According to r2SCAN on r2SCAN+rVV10 geometries, a slab model of the antipolar orthorhombic Pbca HfO2 (010) surface (free-standing, 6 cation layers) (-1.5% biaxially strained bare slab, indexed to a 10.0 × 5.2 × 5.0 Å cell) (remark: not checked against measurements) has an E_surf (mean of both faces, relative to the equally strained crystal) of 2.02 J/m2, an E − E_bulk(monoclinic P21/c, unstrained) of 585.3 meV per cation, a ΔE_bulk of the parent crystal at the same strain vs. the strain-free m-phase (P21/c) of 71.6 meV per cation and an absolute vacuum-level difference between the two surfaces of 0.00 eV.
According to r2SCAN on r2SCAN+rVV10 geometries, a β-Ga2O3 film (C2/m phase, (001) orientation, free-standing, 6 cation layers) (indices based on a 12.2 × 3.0 × 5.8 Å unit cell, 2×1 supercell, coverage of 5 H2O per 37 Å² on each side) (remark: the same calculation in r2SCAN+rVV10 missed its lab check) has an E_surf (mean of both faces, relative to the crystal and free H2O at 0 K) of -1.05 J/m2 and a [E(slab + n H2O) − E(bare slab) − n E(H2O)]/n of -1.240 eV.
At the r2SCAN+rVV10 level, a free-standing (001)-cut slab of Pbca TiO2 (brookite) containing 3 layers of metal atoms (indexed with a = 9.2 Å, b = 5.4 Å, c = 5.1 Å, no adsorbates) (remark: not checked against measurements; it may have no barrier to the lower form; only metastable) shows an E_surf (mean of both faces) of 1.50 J/m2, an E_rel with respect to the lowest minimum located for this film of 86 meV per cation and an absolute vacuum-level difference between the two surfaces of 0.00 eV.
According to one-shot HSE06 on r2SCAN+rVV10 orbitals and geometries, a free-standing (001) film of 4 cation layers cut from θ (C2/m) Al2O3 (indexed on a 11.8 × 2.9 × 5.6 Å cell, bare) (remark: not checked against measurements; it may have no barrier to the lower form; only metastable) has an E_surf (mean of both faces) of 2.38 J/m2 and an energy relative to the bulk α (corundum, R-3c) phase of 680.0 meV per cation.
At the PBEsol on r2SCAN+rVV10 geometries level, an unsupported (100) nanosheet comprising 8 cationic layers of t-ZrO2 (P42/nmc) (hkl in the 3.6 × 3.6 × 5.2 Å cell setting, 3 HF/37 Å² adsorbed on each face) (remark: not checked against measurements; it may have no barrier to the lower form; only metastable) shows an E_surf (mean of both faces, relative to the crystal and free HF at 0 K) of -0.80 J/m2 and an E_form from bulk monoclinic P21/c and free molecular HF at 0 K of -155.9 meV per cation.
According to HSE06 on r2SCAN+rVV10 geometries, a free-standing Hf0.5Zr0.5O2 slab (parent phase: monoclinic P21/c, orientation: (100), cation layers: 6) (hafnium planes alternating with zirconium planes, each surface having 2 oxygen atom(s) per 27 Å² cell replaced with 2 fluorine atoms apiece) (remark: not checked against measurements) has an E_surf (mean of both faces, relative to the crystal and free HF and H2O at 0 K) of -0.84 J/m2, a relative energy ΔE with the bulk m-phase (P21/c) and isolated HF and H2O at 0 K as reference states of -239.6 meV per cation, an energy of the exchange reaction between the bare film and HF, evolving H2O, per O replaced by 2 F (negative if exothermic) of -2.187 eV, an absolute vacuum-level difference between the two surfaces of 0.00 eV and a shift in bulk-based ionization potential from the bare-slab value (averaged over both surfaces) of -0.21 eV.
According to LDA on rescaled PBEsol geometries, the (4 3 -1) surface of W (space group Im-3m) (unreconstructed, vicinal to (110)) (remark: not checked against measurements) has an E_surf of 3.87 J/m2.
According to r2SCAN+rVV10 on rescaled PBEsol geometries, the Ru(30-32) surface (space group No. 194) (non-reconstructed, misoriented from (10-11), terraces capped by a narrowly spaced plane pair, second most energetically favorable edge termination at the PBEsol level, its lowest-coordination site being Ru with 6 nearest neighbors) (remark: not checked against measurements; run without spin, though a magnetic state lies lower) has an E_surf of 3.82 J/m2.
According to optB88-vdW//rev-vdW-DF2, the VSi2(10-11) surface (space group No. 180) (outer planes as cut: VSi/Si/Si2/Si at depths of 0.0/0.5/1.1/1.7 Å) (remark: not checked against measurements) has an E_surf (at mid-range chemical potentials) of 2.24 J/m2.
According to HSE06 on r2SCAN+rVV10 geometries, an unsupported MgO(110) film (NaCl structure, Fm-3m, 3 cation layers) (before adsorption) (remark: not checked against measurements) has an E_surf (mean of both faces) of 2.54 J/m2, an energy relative to the bulk rock salt (Fm-3m) phase of 1308.5 meV per cation and an absolute vacuum-level difference between the two surfaces of 0.00 eV.
According to rev-vdW-DF2, the RhSi(101) surface (space group No. 62) (outer planes as cut: Si/Si/Rh2/Rh2 at depths of 0.0/0.5/0.7/2.4 Å, axes: 5.6 × 3.1 × 6.4 Å) (remark: not checked against measurements) has an E_surf of 2.02 J/m2.
At the r2SCAN+rVV10 on rescaled PBEsol geometries level, the Al termination of the (100) surface of RuAl (space group No. 221) (unreconstructed surface) (remark: not checked against measurements) shows an E_surf (chemical potentials midway between the pure elements' limits) of 1.53 J/m2.
At the RPBE//rev-vdW-DF2 level, the Rh2Si(010) surface (space group No. 62) (axes: 5.5 × 3.9 × 7.4 Å) (remark: not checked against measurements) shows an E_surf of 1.76 J/m2.
According to r2SCAN+rVV10, a free-standing (110) film of 8 cation layers cut from zinc blende (F-43m) AlN (indexed on a 4.4 × 4.4 × 4.4 Å cell, bare) (remark: not checked against measurements) has an E_surf (mean of both faces) of 2.75 J/m2, an energy relative to bulk wurtzite (P63mc) of 624.7 meV per cation, an energy of the crystal that it was cut from relative to the bulk wurtzite (P63mc) phase of 47.6 meV per cation and an absolute vacuum-level difference between the two surfaces of 0.00 eV.
At the DFT-PBEsol level, the (4 3 -1) free surface of MoSi2 (C11b structure, unreconstructed, vicinal to (110), second lowest-energy edge termination in PBEsol at midway chemical potentials, whose least coordinated atom is Si with 5 neighbours, with 1 more Si atom per period than the crystal and its terraces would have) (remark: not checked against measurements) shows an E_surf (chemical potentials midway between the pure elements' limits) of 2.60 J/m2.
At the rev-vdW-DF2 level, the TaSi2(10-10) surface (space group No. 181) (outer planes as cut: Si/Si2/Ta/Si2 at depths of 0.0/0.7/1.3/2.0 Å) (remark: not checked against measurements) shows an E_surf (at mid-range chemical potentials) of 2.33 J/m2, an E_surf (Si-poor limit) of 2.47 J/m2 and an E_surf (Si-rich limit) of 2.19 J/m2.